DFT results

[rev-vdW-DF2] reaction Ru(dmpd)* + H* → Ru* + Hdmpd* on Ru(0001), Hdmpd: 2,4-dimethyl-1,3-pentadiene, dmpd: 2,4-dimethylpentadienyl (remark: the saddle is only one stage's, and another may be higher; DFT didn't follow the whole path): ruthenium-carbon distance in the activated complex (bond being broken) = 2.79 Å, carbon-hydrogen distance in the activated complex (bond being formed) = 1.12 Å, TS imaginary mode frequency with a frozen slab (absolute value) = 59 cm^-1, net atomic Bader charges summed over the adsorbate in the transition state = -0.40 e, zero-point energy correction to the forward activation energy = 0.12 eV